a-SiC:H (24 at.% Si, 70 at.% C and 6 at.% H, mass density 2.014 g cm⁻³)
functional: r²SCAN+rVV10
remark: a learned potential made the glass
harmonic vibrational heat capacity per unit mass at 500 K: 1.14 J/g·K
harmonic vibrational heat capacity per unit mass at 600 K: 1.25 J/g·K

amorphous La53Hf23Zr17Si7 oxide
functional: r²SCAN+rVV10
remark: a learned potential made the glass
harmonic vibrational heat capacity per unit mass at 500 K: 0.388 J/g·K
harmonic vibrational heat capacity per unit mass at 600 K: 0.399 J/g·K

FeCoB amorphous alloy (atomic ratio Fe:Co:B = 83:5:12)
functional: r²SCAN
remark: a learned potential made the glass
harmonic vibrational heat capacity per unit mass at 500 K: 0.472 J/g·K
harmonic vibrational heat capacity per unit mass at 600 K: 0.479 J/g·K

a-Hf₂₄.₆Ga₁₀.₅O₆₄.₉
functional: r²SCAN+rVV10
remark: a learned potential made the glass
harmonic vibrational heat capacity per unit mass at 100 K: 0.130 J/g·K
harmonic vibrational heat capacity per unit mass at 150 K: 0.192 J/g·K
harmonic vibrational heat capacity per unit mass at 200 K: 0.241 J/g·K
harmonic vibrational heat capacity per unit mass at 250 K: 0.278 J/g·K
harmonic vibrational heat capacity per unit mass at 300 K: 0.306 J/g·K
harmonic vibrational heat capacity per unit mass at 400 K: 0.341 J/g·K

a-GeAsPSe (atomic ratio Ge:As:P:Se = 11:9:12:68)
functional: r²SCAN+rVV10
remark: a learned potential made the glass
harmonic vibrational heat capacity per unit mass at 100 K: 0.227 J/g·K
harmonic vibrational heat capacity per unit mass at 150 K: 0.274 J/g·K
harmonic vibrational heat capacity per unit mass at 200 K: 0.300 J/g·K
harmonic vibrational heat capacity per unit mass at 250 K: 0.314 J/g·K
harmonic vibrational heat capacity per unit mass at 300 K: 0.323 J/g·K
harmonic vibrational heat capacity per unit mass at 400 K: 0.332 J/g·K

a-Zn₁₃.₈Ge₁₀.₉W₇.₂Ga₄.₃O₆₃.₈
functional: r²SCAN+rVV10
remark: a learned potential made the glass
harmonic vibrational heat capacity per unit mass at 100 K: 0.197 J/g·K
harmonic vibrational heat capacity per unit mass at 150 K: 0.279 J/g·K
harmonic vibrational heat capacity per unit mass at 200 K: 0.341 J/g·K
harmonic vibrational heat capacity per unit mass at 250 K: 0.388 J/g·K
harmonic vibrational heat capacity per unit mass at 300 K: 0.424 J/g·K
harmonic vibrational heat capacity per unit mass at 400 K: 0.473 J/g·K

amorphous Hf44Ta29Al22Sc5 oxide
functional: r²SCAN+rVV10
remark: a learned potential made the glass
harmonic vibrational heat capacity per unit mass at 500 K: 0.384 J/g·K
harmonic vibrational heat capacity per unit mass at 600 K: 0.398 J/g·K

a-AgTeSe (atomic ratio Ag:Te:Se = 6:87:7)
functional: r²SCAN+rVV10
remark: a learned potential made the glass
harmonic vibrational heat capacity per unit mass at 500 K: 0.201 J/g·K
harmonic vibrational heat capacity per unit mass at 600 K: 0.202 J/g·K

amorphous Ba30Si30Zr22La18 oxide
functional: r²SCAN+rVV10
remark: a learned potential made the glass
harmonic vibrational heat capacity per unit mass at 500 K: 0.475 J/g·K
harmonic vibrational heat capacity per unit mass at 600 K: 0.492 J/g·K

a-Si₂₁.₇Al₁₂.₂Li₂.₉O₆₃.₂
functional: r²SCAN+rVV10
remark: a learned potential made the glass; the cells have voids
harmonic vibrational heat capacity per unit mass at 100 K: 0.268 J/g·K
harmonic vibrational heat capacity per unit mass at 150 K: 0.432 J/g·K
harmonic vibrational heat capacity per unit mass at 200 K: 0.570 J/g·K
harmonic vibrational heat capacity per unit mass at 250 K: 0.684 J/g·K
harmonic vibrational heat capacity per unit mass at 300 K: 0.779 J/g·K
harmonic vibrational heat capacity per unit mass at 400 K: 0.920 J/g·K

a-Si₂₀.₁B₈.₆Ca₆.₇Al₁.₉O₆₂.₇
functional: r²SCAN+rVV10
remark: a learned potential made the glass
harmonic vibrational heat capacity per unit mass at 100 K: 0.286 J/g·K
harmonic vibrational heat capacity per unit mass at 150 K: 0.438 J/g·K
harmonic vibrational heat capacity per unit mass at 200 K: 0.564 J/g·K
harmonic vibrational heat capacity per unit mass at 250 K: 0.670 J/g·K
harmonic vibrational heat capacity per unit mass at 300 K: 0.758 J/g·K
harmonic vibrational heat capacity per unit mass at 400 K: 0.894 J/g·K

a-B₂₂.₉Al₇.₃Mg₇.₃Si₃.₃O₅₉.₂
functional: r²SCAN+rVV10
remark: a learned potential made the glass
harmonic vibrational heat capacity per unit mass at 500 K: 1.14 J/g·K
harmonic vibrational heat capacity per unit mass at 600 K: 1.22 J/g·K

amorphous Si57Al43 oxynitride with 10% N
functional: r²SCAN+rVV10
remark: a learned potential made the glass
harmonic vibrational heat capacity per unit mass at 500 K: 0.987 J/g·K
harmonic vibrational heat capacity per unit mass at 600 K: 1.05 J/g·K

amorphous Si70K30 oxide
functional: r²SCAN+rVV10
remark: a learned potential made the glass; the cells have voids
harmonic vibrational heat capacity per unit mass at 100 K: 0.323 J/g·K
harmonic vibrational heat capacity per unit mass at 150 K: 0.458 J/g·K
harmonic vibrational heat capacity per unit mass at 200 K: 0.566 J/g·K
harmonic vibrational heat capacity per unit mass at 250 K: 0.656 J/g·K
harmonic vibrational heat capacity per unit mass at 300 K: 0.730 J/g·K
harmonic vibrational heat capacity per unit mass at 400 K: 0.843 J/g·K

amorphous Ge30Sb15Se37Te18
functional: r²SCAN+rVV10
remark: a learned potential made the glass
harmonic vibrational heat capacity per unit mass at 100 K: 0.202 J/g·K
harmonic vibrational heat capacity per unit mass at 150 K: 0.234 J/g·K
harmonic vibrational heat capacity per unit mass at 200 K: 0.248 J/g·K
harmonic vibrational heat capacity per unit mass at 250 K: 0.256 J/g·K
harmonic vibrational heat capacity per unit mass at 300 K: 0.260 J/g·K
harmonic vibrational heat capacity per unit mass at 400 K: 0.264 J/g·K

amorphous Si66B34 oxynitride with 59% N
functional: r²SCAN+rVV10
remark: a learned potential made the glass
harmonic vibrational heat capacity per unit mass at 100 K: 0.200 J/g·K
harmonic vibrational heat capacity per unit mass at 150 K: 0.355 J/g·K
harmonic vibrational heat capacity per unit mass at 200 K: 0.499 J/g·K
harmonic vibrational heat capacity per unit mass at 250 K: 0.628 J/g·K
harmonic vibrational heat capacity per unit mass at 300 K: 0.740 J/g·K
harmonic vibrational heat capacity per unit mass at 400 K: 0.915 J/g·K

a-Si₂₁.₄Sr₉Al₇.₁O₆₂.₅
functional: r²SCAN+rVV10
remark: a learned potential made the glass
harmonic vibrational heat capacity per unit mass at 100 K: 0.254 J/g·K
harmonic vibrational heat capacity per unit mass at 150 K: 0.376 J/g·K
harmonic vibrational heat capacity per unit mass at 200 K: 0.476 J/g·K
harmonic vibrational heat capacity per unit mass at 250 K: 0.557 J/g·K
harmonic vibrational heat capacity per unit mass at 300 K: 0.624 J/g·K
harmonic vibrational heat capacity per unit mass at 400 K: 0.723 J/g·K

a-SiN:H (46 at.% Si, 40 at.% N and 14 at.% H, mass density 2.864 g cm⁻³)
functional: r²SCAN+rVV10
remark: a learned potential made the glass
harmonic vibrational heat capacity per unit mass at 100 K: 0.186 J/g·K
harmonic vibrational heat capacity per unit mass at 150 K: 0.346 J/g·K
harmonic vibrational heat capacity per unit mass at 200 K: 0.494 J/g·K
harmonic vibrational heat capacity per unit mass at 250 K: 0.623 J/g·K
harmonic vibrational heat capacity per unit mass at 300 K: 0.732 J/g·K
harmonic vibrational heat capacity per unit mass at 400 K: 0.895 J/g·K

a-In₃₆.₂Sn₃.₁O₆₀.₆
functional: r²SCAN+rVV10
remark: a learned potential made the glass
harmonic vibrational heat capacity per unit mass at 100 K: 0.163 J/g·K
harmonic vibrational heat capacity per unit mass at 150 K: 0.237 J/g·K
harmonic vibrational heat capacity per unit mass at 200 K: 0.292 J/g·K
harmonic vibrational heat capacity per unit mass at 250 K: 0.332 J/g·K
harmonic vibrational heat capacity per unit mass at 300 K: 0.360 J/g·K
harmonic vibrational heat capacity per unit mass at 400 K: 0.395 J/g·K

a-SiB₀.₅C₃.₅₆₂N₁.₁₈₈ (mass density 2.788 g cm⁻³)
functional: r²SCAN+rVV10
remark: a learned potential made the glass; the alloy has partly unmixed
harmonic vibrational heat capacity per unit mass at 500 K: 1.14 J/g·K
harmonic vibrational heat capacity per unit mass at 600 K: 1.26 J/g·K

a-GeSiSbS (atomic ratio Ge:Si:Sb:S = 28:6:29:37)
functional: r²SCAN+rVV10
remark: a learned potential made the glass
harmonic vibrational heat capacity per unit mass at 100 K: 0.220 J/g·K
harmonic vibrational heat capacity per unit mass at 150 K: 0.272 J/g·K
harmonic vibrational heat capacity per unit mass at 200 K: 0.302 J/g·K
harmonic vibrational heat capacity per unit mass at 250 K: 0.319 J/g·K
harmonic vibrational heat capacity per unit mass at 300 K: 0.330 J/g·K
harmonic vibrational heat capacity per unit mass at 400 K: 0.342 J/g·K

amorphous Si62Al22Ca16 oxide
functional: r²SCAN+rVV10
remark: a learned potential made the glass
harmonic vibrational heat capacity per unit mass at 500 K: 0.955 J/g·K
harmonic vibrational heat capacity per unit mass at 600 K: 1.01 J/g·K

a-In₂₇.₈Ga₇.₅Si₃.₉O₆₀.₈
functional: r²SCAN+rVV10
remark: a learned potential made the glass
harmonic vibrational heat capacity per unit mass at 500 K: 0.465 J/g·K
harmonic vibrational heat capacity per unit mass at 600 K: 0.480 J/g·K

amorphous Co77B23
functional: r²SCAN
remark: a learned potential made the glass
harmonic vibrational heat capacity per unit mass at 500 K: 0.489 J/g·K
harmonic vibrational heat capacity per unit mass at 600 K: 0.498 J/g·K